Computed values

Ni3InP5 (space group P2/m, #10) by r2SCAN+rVV10 => E_form -0.34 eV per atom
BaY2Mo4O16 (space group C2/c) by r2SCAN+rVV10 => E_form -2.78 eV per atom
K6PbMgSc4S12 (space group P2/m, #10) by HSE06 => E_form -1.61 eV per atom
SrIr2O5 (space group Pm, #6) by r²SCAN => E_form -1.42 eV per atom
PtTiF7 (space group P1, #1) by r2SCAN+rVV10 => E_form -2.60 eV per atom
CaHg2O3 (space group P-1, #2) by r²SCAN => E_form -1.39 eV per atom
HoOCl (space group P4/ncc, #130) by r2SCAN+rVV10 => E_form -3.51 eV per atom [expt.: HoOCl (P4/nmm): formation enthalpy = -239.2 kcal/mol (298 K)]
Li5N (space group Pmmm, #47) by r²SCAN => E_form -0.28 eV per atom